DFT results

Calculations on the gas-phase protolysis Ru(Me-amd)2(CO)2 + CH3OH → Ru(Me-amd)(CH3O)(CO)2 + HMe-amd (HMe-amd: N,N'-dimethylacetamidine, Me-amd: N,N'-dimethylacetamidinate) with ωB97X-D3(BJ) yield a H-N distance (new bond in the second product) of 1.00 Å and a H-N Mayer bond order (new bond in the second product) of 0.97.